First-principles data

When AlH(CH3)I adsorbed on θ-CuAl2(001) with Al termination is calculated with rev-vdW-DF2, the d(Al–I) in the adsorbate is 2.66 Å.
When the Al(CH3CH(CH2)CH3)2I surface species on the Al-terminated (110) facet of γ-phase TiAl is calculated with rev-vdW-DF2 (remark: some starts fell apart, so it may be short-lived), the d(Al–I) in the adsorbate is 2.89 Å.
When Al(C2H5)I adsorbed on Al-terminated Al3Ti(110) is calculated with rev-vdW-DF2, the d(Al–I) in the adsorbate is 2.83 Å.